Within HSE, a Si dangling bond (backed by two N and one O) with added O near the interface of Si4O5N2 on Si(001) (4.1 Å into the amorphous Si4O5N2 from interface 1) (remark: one site in one model; the site was built around H, so may be tight; a lower structure may be missing; the passivant also bonds to other atoms; its rebonding leaves an atom further out short of a bond; not checked against measurements) is found to have a reaction energy ΔE for passivation with a reservoir of O$_2$ molecules (Fermi level in the middle of the silicon band gap, negative when exothermic) of -3.66 eV and a ΔE$_r$ of passivation by H$_2$O releasing H$_2$ (ΔE$_r$ < 0 exothermic), E$_F$ = midgap of Si of -1.05 eV.